## Si<sub>4</sub>GeC<sub>2</sub>Sn (space group Pm, No. 6)
optB88-vdW results
density of states within about 0.2 eV of the Fermi energy: 0.169 states/eV per atom

## PdCuNiSn (space group Pmm2)
PET-OMat-S (machine-learned potential) results
volume: 14.7 Å³/atom

## LiBS2 (space group R3m)
PBEsol results
remark: without LO-TO splitting
ω<sub>max</sub>(Γ): 944 cm^-1

## Ti<sub>3</sub>NbSi<sub>4</sub> (space group Pmmm, No. 47), -2.4% biaxial strain in the (001) plane
PBEsol results
volume: 14.1 Å³/atom

## Ga<sub>3</sub>AsP<sub>2</sub> (space group P3m1, No. 156)
PBEsol results
formation energy: -0.37 eV/atom

## TaBiBa<sub>2</sub>O<sub>6</sub> (space group R-3, No. 148), +1% biaxial strain in the (0001) plane
PBEsol results
volume: 15.8 Å³/atom

## CdMgTe<sub>2</sub> (space group P3m1, No. 156), at 8 GPa
HSE06@PBE results
calculated lowest direct bandgap: 2.652 eV

## Cu2CoSiS4 (space group I-42m)
HSE06 results
magnetization M: 0.00 μ_B/atom